## Ag2CdGeTe2S2 in C2
r2SCAN+rVV10 results
density: 5.63 g/cm³
energy above competing phases: 37 meV/atom
cohesive energy: 3.14 eV/atom

## Nb4GaC3 in P6_3/mmc, without spin polarization
r²SCAN results
density: 7.69 g/cm³
cohesive energy: 7.09 eV/atom
states at Fermi level: 0.279 per eV per atom

## HfF4 in C2/c
r²SCAN results
density: 7.02 g/cm³
energy above competing phases: 6 meV/atom
cohesive energy: 6.05 eV/atom
experiment: density 7.1 g/cm³, cohesive energy 5.97 eV per atom (heats of formation)

## Pr2AlTe in Cmcm
r²SCAN results
density: 5.85 g/cm³
energy above competing phases: 12 meV/atom
states at Fermi level: 0.56 per eV per atom

## Li16Tl15Zn16AuS32 in P1
r²SCAN results
density: 5.37 g/cm³
energy above competing phases: 54 meV/atom
cohesive energy: 3.14 eV/atom

## post-spinel CaV2O4
r²SCAN results
density: 4.65 g/cm³
energy above competing phases: -56 meV/atom
cohesive energy: 6.13 eV/atom

## Rb2NiO2 in I4/mmm
r²SCAN results
density: 3.85 g/cm³
energy above competing phases: -38 meV/atom
cohesive energy: 3.67 eV/atom

## Ti3Zn3N in Fd-3m
r²SCAN results
density: 6.34 g/cm³
energy above competing phases: -9 meV/atom
cohesive energy: 4.12 eV/atom
states at Fermi level: 0.72 per eV per atom

## LuAl3C3 in P6_3/mmc
r2SCAN+rVV10 results
density: 5.75 g/cm³
energy above competing phases: -87 meV/atom
cohesive energy: 6.05 eV/atom

## defect chalcopyrite CdIn2Se4, without spin polarization
r2SCAN+rVV10 results
density: 5.46 g/cm³
cohesive energy: 3.20 eV/atom
experiment: CdIn2Se4 (β, I-4): density 5.54 g/cm³

## Y2Ni2Ga in Immm
r²SCAN results
density: 6.60 g/cm³
energy above competing phases: -10 meV/atom
cohesive energy: 4.63 eV/atom
states at Fermi level: 0.57 per eV per atom

## HfNi4Pd in F-43m
r²SCAN results
density: 11.43 g/cm³
energy above competing phases: -14 meV/atom
cohesive energy: 5.28 eV/atom
states at Fermi level: 0.79 per eV per atom

## Sc2GaAs in Cmcm
r²SCAN results
density: 4.78 g/cm³
energy above competing phases: 8 meV/atom
cohesive energy: 4.57 eV/atom
states at Fermi level: 0.43 per eV per atom

## BaCu2BiSb in P4/nmm
r2SCAN+rVV10 results
density: 8.17 g/cm³
energy above competing phases: 23 meV/atom
cohesive energy: 3.67 eV/atom
states at Fermi level: 0.31 per eV per atom

## gamma-FeSi2
r²SCAN results
density: 4.80 g/cm³
energy above competing phases: 205 meV/atom
cohesive energy: 4.75 eV/atom
states at Fermi level: 0.76 per eV per atom
experiment: FeSi2 (Cmce): density 4.94 g/cm³ (298 K, X-ray density)

## Bi7AlGe8Te20 in P3m1, without spin polarization
r2SCAN+D4 results
density: 6.86 g/cm³